Simulation summary

YAuTe$_2$ (No. 166); r2SCAN; heat of formation: -0.98 eV/atom